According to PBEsol, ZrTi4SiN2 (space group P-6m2) has an energy of formation of -1.2 eV/atom.